Calculations on Ti4Ta3Os7 (P4/mmm) with GGA-PBE yield a crystal density of 15.93 g/cm^3, an energy relative to the most stable decomposition products of 2 meV atom⁻¹, a cohesive energy of 7.97 eV/atom and a N(EF) of 0.63 per eV per atom. Calculations on NaLiNiP₂ (Cmcm, no. 63) with r²SCAN yield a crystal density of 3.00 g/cm^3 and a cohesive energy of 3.39 eV/atom. With r²SCAN, we obtain for D023 MgAg₃ (I4/mmm, no. 139) a crystal density of 8.29 g/cm^3, an energy relative to the most stable decomposition products of -11 meV atom⁻¹, a cohesive energy of 2.71 eV/atom and a N(EF) of 0.24 per eV per atom. Calculations on FeVO(AsO₄) (C2/c, no. 15) with r2SCAN+U yield a crystal density of 4.54 g/cm^3. With r2SCAN+U, we obtain for Co₃Fe₆Ga₃O₁₆ (R3m, no. 160) a crystal density of 5.44 g/cm^3 and an energy relative to the most stable decomposition products of 16 meV atom⁻¹. With r²SCAN, we obtain for Tl₃ReO₂(CN)₄ (P1̄, no. 2) a crystal density of 5.47 g/cm^3, an energy relative to the most stable decomposition products of 216 meV atom⁻¹ and a cohesive energy of 5.08 eV/atom. Calculations on In₂ZrBr₆ (Fm3̄m, no. 225) with r2SCAN+rVV10 yield a crystal density of 4.68 g/cm^3, an energy relative to the most stable decomposition products of 20 meV atom⁻¹ and a cohesive energy of 3.46 eV/atom. With r²SCAN, we obtain for LiRuO2 (Pnnm) a crystal density of 6.70 g/cm^3, an energy relative to the most stable decomposition products of 93 meV atom⁻¹, a cohesive energy of 4.81 eV/atom and a N(EF) of 0.39 per eV per atom. With r2SCAN+U, we obtain for Cs₂BiCrF₆ (I4/mmm, no. 139) a crystal density of 5.14 g/cm^3 and an energy relative to the most stable decomposition products of 221 meV atom⁻¹. Calculations on BaRuO₄ (P2₁, no. 4) with r²SCAN yield a crystal density of 5.34 g/cm^3, an energy relative to the most stable decomposition products of 7 meV atom⁻¹ and a cohesive energy of 5.09 eV/atom. With r2SCAN+rVV10, we obtain for La₂PBr₂ (P3̄m1, no. 164) a crystal density of 4.95 g/cm^3, an energy relative to the most stable decomposition products of -29 meV atom⁻¹, a cohesive energy of 5.07 eV/atom and a N(EF) of 0.33 per eV per atom. Calculations on Cs2NiO3 (Cmcm) with r2SCAN+rVV10 yield a crystal density of 5.62 g/cm^3 and a cohesive energy of 3.74 eV/atom. With r2SCAN+U, we obtain for CaFeO₃ (R3̄c, no. 167) a crystal density of 4.46 g/cm^3 and a N(EF) of 0.11 per eV per atom. With r2SCAN+rVV10, we obtain for BiScSe₃ (C2/m, no. 12) a crystal density of 5.92 g/cm^3, an energy relative to the most stable decomposition products of 58 meV atom⁻¹ and a cohesive energy of 4.12 eV/atom. Calculations on VOF (Pmn2₁, no. 31) with r2SCAN+U yield a crystal density of 4.33 g/cm^3 and an energy relative to the most stable decomposition products of 8 meV atom⁻¹. Measurements on VOF (rutile, P42/mnm) find a density of 4.41 g/cm³ (X-ray density, X-ray cell). With GGA-PBE, we obtain for Bi₃O₃ClF₂ (P4/nmm, no. 129) a crystal density of 8.04 g/cm^3, an energy relative to the most stable decomposition products of 12 meV atom⁻¹ and a cohesive energy of 3.91 eV/atom.